Calculated properties

At the transition-state theory with Eckart tunneling on ωB97M-V//ωB97X-D3(BJ) level, gas-phase ligand exchange between WO(CH3)3F and Al(CH3)3 to form WO(CH3)4 and Al(CH3)2F (remark: not checked against measurements; a lower saddle may exist; overstated, as the saddle lies below the reactants) shows a log10 P_rxn (per collision, T = 100 °C, high-pressure limit) of -2.6, a log10 P_rxn (per collision, T = 200 °C, high-pressure limit) of -3.3, a log10 P_rxn (per collision, T = 300 °C, high-pressure limit) of -3.8 and a log10 P_rxn (per collision, T = 400 °C, high-pressure limit) of -4.0.
At the transition-state theory with Eckart tunneling on ωB97M-V//ωB97X-D3(BJ) level, ligand exchange between W(CH3)6 and SiH3N(CH3)2 to give W(N(CH3)2)(CH3)5 and SiH3CH3 in the gas phase (remark: not checked against measurements) shows a log10 P_rxn (per collision, T = 100 °C, high-pressure limit) of -29.4, a log10 P_rxn (per collision, T = 200 °C, high-pressure limit) of -25.2, a log10 P_rxn (per collision, T = 300 °C, high-pressure limit) of -22.4 and a log10 P_rxn (per collision, T = 400 °C, high-pressure limit) of -20.4.
According to transition-state theory with Eckart tunneling on ωB97M-V//ωB97X-D3(BJ), oxygen atom transfer between Pt(CH3)2(CO) and N2O to give PtO(CH3)2(CO) and N2 in the gas phase (remark: this method missed its lab check on rates; a lower saddle may exist; a far lower saddle may exist) has a log10 P_rxn (per collision, T = 100 °C, high-pressure limit) of -23.0, a log10 P_rxn (per collision, T = 200 °C, high-pressure limit) of -18.9, a log10 P_rxn (per collision, T = 300 °C, high-pressure limit) of -16.2 and a log10 P_rxn (per collision, T = 400 °C, high-pressure limit) of -14.3.
According to transition-state theory with Eckart tunneling on ωB97M-V//ωB97X-D3(BJ), the gas-phase abstraction ScCp2Cl + SiH3 → ScCp2 + SiH3Cl (remark: not checked against measurements; overstated, as the saddle lies below the reactants) has a log10 P_rxn (per collision, T = 100 °C, high-pressure limit) of -2.9, a log10 P_rxn (per collision, T = 200 °C, high-pressure limit) of -3.3, a log10 P_rxn (per collision, T = 300 °C, high-pressure limit) of -3.6 and a log10 P_rxn (per collision, T = 400 °C, high-pressure limit) of -3.9.
According to transition-state theory with Eckart tunneling on ωB97M-V//ωB97X-D3(BJ), the gas-phase ligand exchange PtH2(CH3)Cp + AlH3 → PtH3Cp + AlH2(CH3) (remark: not checked against measurements; one step's saddle wasn't found in DFT) has a log10 P_rxn (per collision, T = 100 °C, high-pressure limit) of -9.2, a log10 P_rxn (per collision, T = 200 °C, high-pressure limit) of -8.2, a log10 P_rxn (per collision, T = 300 °C, high-pressure limit) of -7.5 and a log10 P_rxn (per collision, T = 400 °C, high-pressure limit) of -7.0.
According to transition-state theory with Eckart tunneling on ωB97M-V//ωB97X-D3(BJ), the gas-phase reaction Ti(CH3)(NH2)Cl2 + NH3 → Ti(CH3)(NH2)2Cl + HCl (remark: this method missed its lab check on rates) has a log10 P_rxn (per collision, T = 100 °C, high-pressure limit) of -13.4, a log10 P_rxn (per collision, T = 200 °C, high-pressure limit) of -11.5, a log10 P_rxn (per collision, T = 300 °C, high-pressure limit) of -10.2 and a log10 P_rxn (per collision, T = 400 °C, high-pressure limit) of -9.3.
According to transition-state theory with Eckart tunneling on ωB97M-V//ωB97X-D3(BJ), the gas-phase protolysis Ti(N(CH3)2)2Cl2 + HCl → Ti(N(CH3)2)Cl3 + HN(CH3)2 (remark: this method missed its lab check on rates; overstated, as the saddle lies below the reactants) has a log10 P_rxn (per collision, T = 100 °C, high-pressure limit) of -3.2, a log10 P_rxn (per collision, T = 200 °C, high-pressure limit) of -3.4, a log10 P_rxn (per collision, T = 300 °C, high-pressure limit) of -3.5 and a log10 P_rxn (per collision, T = 400 °C, high-pressure limit) of -3.6.
At the transition-state theory with Eckart tunneling on ωB97M-V//ωB97X-D3(BJ) level, the gas-phase silylation Ga(CH3)3 + Si2Cl6 → Ga(SiCl3)(CH3)2 + SiCl3CH3 (remark: not checked against measurements) shows a log10 P_rxn (per collision, T = 100 °C, high-pressure limit) of -21.8, a log10 P_rxn (per collision, T = 200 °C, high-pressure limit) of -18.5, a log10 P_rxn (per collision, T = 300 °C, high-pressure limit) of -16.3 and a log10 P_rxn (per collision, T = 400 °C, high-pressure limit) of -14.8.
At the transition-state theory with Eckart tunneling on ωB97M-V//ωB97X-D3(BJ) level, Ir(Me-amd)(CO)2 + Cl → Ir(CH3NC(CH2)NCH3)(CO)2 + HCl in the gas phase (Me-amd: N,N'-dimethylacetamidinate) (remark: not checked against measurements; overstated, as the saddle lies below the reactants; the pair may be trapped as a complex) shows a log10 P_rxn (per collision, T = 100 °C, high-pressure limit) of -1.0, a log10 P_rxn (per collision, T = 200 °C, high-pressure limit) of -1.5, a log10 P_rxn (per collision, T = 300 °C, high-pressure limit) of -1.7 and a log10 P_rxn (per collision, T = 400 °C, high-pressure limit) of -1.9.
At the transition-state theory with Eckart tunneling on ωB97M-V//ωB97X-D3(BJ) level, the gas-phase reaction BHBr2 + H2 → BH2Br + HBr (remark: this method missed its lab check on rates) shows a log10 P_rxn (per collision, T = 100 °C, high-pressure limit) of -19.8, a log10 P_rxn (per collision, T = 200 °C, high-pressure limit) of -16.3, a log10 P_rxn (per collision, T = 300 °C, high-pressure limit) of -14.0 and a log10 P_rxn (per collision, T = 400 °C, high-pressure limit) of -12.4.
At the transition-state theory with Eckart tunneling on ωB97M-V//ωB97X-D3(BJ) level, the gas-phase oxygen transfer Ir(hfac)(CO) + N2O → IrO(hfac)(CO) + N2 (hfac: hexafluoroacetylacetonate) (remark: this method missed its lab check on rates; needs a change of spin, so may be far slower; overstated, as the saddle lies below the reactants; strong spin-orbit coupling is left out; a far lower saddle may exist) shows a log10 per-collision reaction probability (singlet PES, HPL, 100 °C) of -3.6, a log10 per-collision reaction probability (singlet PES, HPL, 200 °C) of -3.7, a log10 per-collision reaction probability (singlet PES, HPL, 300 °C) of -3.7 and a log10 per-collision reaction probability (singlet PES, HPL, 400 °C) of -3.7.
At the transition-state theory with Eckart tunneling on ωB97M-V//ωB97X-D3(BJ) level, the gas-phase reaction Mo(OH)Cl4 + H2O → Mo(OH)2Cl3 + HCl (remark: this method missed its lab check on rates) shows a log10 P_rxn (per collision, T = 100 °C, high-pressure limit) of -5.8, a log10 P_rxn (per collision, T = 200 °C, high-pressure limit) of -5.6, a log10 P_rxn (per collision, T = 300 °C, high-pressure limit) of -5.5 and a log10 P_rxn (per collision, T = 400 °C, high-pressure limit) of -5.3.
At the transition-state theory with Eckart tunneling on ωB97M-V//ωB97X-D3(BJ) level, the gas-phase protolysis TaHCp2(OH)2 + H2O → TaCp2(OH)3 + H2 (remark: this method missed its lab check on rates) shows a log10 P_rxn (per collision, T = 100 °C, high-pressure limit) of -14.7, a log10 P_rxn (per collision, T = 200 °C, high-pressure limit) of -12.6, a log10 P_rxn (per collision, T = 300 °C, high-pressure limit) of -11.1 and a log10 P_rxn (per collision, T = 400 °C, high-pressure limit) of -10.0.
At the transition-state theory with Eckart tunneling on ωB97M-V//ωB97X-D3(BJ) level, the gas-phase ligand exchange Sn(CH3)4 + SiCl(CH3)3 → Sn(CH3)3Cl + Si(CH3)4 (remark: not checked against measurements) shows a log10 P_rxn (per collision, T = 100 °C, high-pressure limit) of -33.2, a log10 P_rxn (per collision, T = 200 °C, high-pressure limit) of -27.4, a log10 P_rxn (per collision, T = 300 °C, high-pressure limit) of -23.6 and a log10 P_rxn (per collision, T = 400 °C, high-pressure limit) of -20.9.
According to transition-state theory with Eckart tunneling on ωB97M-V//ωB97X-D3(BJ), the gas-phase silylation reaction Zr(N(CH3)2)4 + Si2H6 → Zr(N(CH3)2)3(SiH3) + SiH3N(CH3)2 (remark: not checked against measurements) has a log10 P_rxn (per collision, T = 100 °C, high-pressure limit) of -13.8, a log10 P_rxn (per collision, T = 200 °C, high-pressure limit) of -12.4, a log10 P_rxn (per collision, T = 300 °C, high-pressure limit) of -11.4 and a log10 P_rxn (per collision, T = 400 °C, high-pressure limit) of -10.7.
According to transition-state theory with Eckart tunneling on ωB97M-V//ωB97X-D3(BJ), the gas-phase reaction MoI4 + N2H4 → Mo(NH2NH)I3 + HI (remark: this method missed its lab check on rates) has a log10 P_rxn (per collision, T = 100 °C, high-pressure limit) of -3.4, a log10 P_rxn (per collision, T = 200 °C, high-pressure limit) of -3.7, a log10 P_rxn (per collision, T = 300 °C, high-pressure limit) of -3.8 and a log10 P_rxn (per collision, T = 400 °C, high-pressure limit) of -3.9.
According to transition-state theory with Eckart tunneling on ωB97M-V//ωB97X-D3(BJ), the protolysis reaction HfCl4(g) + CH3C(O)OH(g) → Hf(CH3C(O)O)Cl3(g) + HCl(g) (remark: this method missed its lab check on rates; overstated, as the saddle lies below the reactants) has a log10 P_rxn (per collision, T = 100 °C, high-pressure limit) of -3.8, a log10 P_rxn (per collision, T = 200 °C, high-pressure limit) of -4.1, a log10 P_rxn (per collision, T = 300 °C, high-pressure limit) of -4.3 and a log10 P_rxn (per collision, T = 400 °C, high-pressure limit) of -4.4.
At the transition-state theory with Eckart tunneling on ωB97M-V//ωB97X-D3(BJ) level, the gas-phase reaction SiClI(CH3)2 + HI → SiClI2CH3 + CH4 (remark: this method missed its lab check on rates) shows a log10 P_rxn (per collision, T = 100 °C, high-pressure limit) of -30.6, a log10 P_rxn (per collision, T = 200 °C, high-pressure limit) of -25.1, a log10 P_rxn (per collision, T = 300 °C, high-pressure limit) of -21.5 and a log10 P_rxn (per collision, T = 400 °C, high-pressure limit) of -18.9.
At the transition-state theory with Eckart tunneling on ωB97M-V//ωB97X-D3(BJ) level, the protolysis reaction IrCl3(g) + (CH3)3CNH2(g) → Ir((CH3)3CNH)Cl2(g) + HCl(g) (remark: this method missed its lab check on rates; needs a change of spin, so may be far slower; overstated, as the saddle lies below the reactants; the pair may be trapped as a complex; strong spin-orbit coupling is left out) shows a base-10 logarithm of the probability of reaction per collision on the triplet surface at 100 °C in the high-pressure limit of -3.7, a base-10 logarithm of the probability of reaction per collision on the triplet surface at 200 °C in the high-pressure limit of -4.2, a base-10 logarithm of the probability of reaction per collision on the triplet surface at 300 °C in the high-pressure limit of -4.4 and a base-10 logarithm of the probability of reaction per collision on the triplet surface at 400 °C in the high-pressure limit of -4.6.
According to transition-state theory with Eckart tunneling on ωB97M-V//ωB97X-D3(BJ), the CpTa(CO)4 + N2H4 gas-phase protolysis to Ta(NH2NH)(CO)4 + CpH (remark: this method missed its lab check on rates) has a log10 P_rxn (per collision, T = 100 °C, high-pressure limit) of -25.4, a log10 P_rxn (per collision, T = 200 °C, high-pressure limit) of -21.3, a log10 P_rxn (per collision, T = 300 °C, high-pressure limit) of -18.7 and a log10 P_rxn (per collision, T = 400 °C, high-pressure limit) of -16.7.
According to transition-state theory with Eckart tunneling on ωB97M-V//ωB97X-D3(BJ), the gas-phase abstraction Ru(MeCp)2 + OH → Ru(cyclo[C(CH2)CHCHCHCH])(MeCp) + H2O (remark: not checked against measurements; overstated, as the saddle lies below the reactants) has a log10 P_rxn (per collision, T = 100 °C, high-pressure limit) of -2.9, a log10 P_rxn (per collision, T = 200 °C, high-pressure limit) of -3.1, a log10 P_rxn (per collision, T = 300 °C, high-pressure limit) of -3.3 and a log10 P_rxn (per collision, T = 400 °C, high-pressure limit) of -3.3.
According to transition-state theory with Eckart tunneling on ωB97M-V//ωB97X-D3(BJ), the gas-phase abstraction Ru(CH2CHCH2)2(cod) + H → Ru(cyclo[CH2CH2CHCHCH2CHCHCH])(CH2CHCH2)2 + H2 (cod: 1,5-cyclooctadiene) (remark: not checked against measurements) has a log10 P_rxn (per collision, T = 100 °C, high-pressure limit) of -4.1, a log10 P_rxn (per collision, T = 200 °C, high-pressure limit) of -3.7, a log10 P_rxn (per collision, T = 300 °C, high-pressure limit) of -3.4 and a log10 P_rxn (per collision, T = 400 °C, high-pressure limit) of -3.2.
At the transition-state theory with Eckart tunneling on ωB97M-V//ωB97X-D3(BJ) level, the gas-phase oxidative addition IrCl(CO)2 + CH4 → IrH(CH3)Cl(CO)2 (remark: this method missed its lab check on rates; may be far slower at low pressure) shows a log10 P_rxn (per collision, T = 100 °C, high-pressure limit) of -8.3, a log10 P_rxn (per collision, T = 200 °C, high-pressure limit) of -7.4, a log10 P_rxn (per collision, T = 300 °C, high-pressure limit) of -6.7 and a log10 P_rxn (per collision, T = 400 °C, high-pressure limit) of -6.2.
At the transition-state theory with Eckart tunneling on ωB97M-V//ωB97X-D3(BJ) level, gas-phase ligand exchange between SiF4 and BBr3 to form SiBrF3 and BBr2F (remark: not checked against measurements) shows a log10 P_rxn (per collision, T = 100 °C, high-pressure limit) of -20.2, a log10 P_rxn (per collision, T = 200 °C, high-pressure limit) of -17.0, a log10 P_rxn (per collision, T = 300 °C, high-pressure limit) of -14.8 and a log10 P_rxn (per collision, T = 400 °C, high-pressure limit) of -13.3.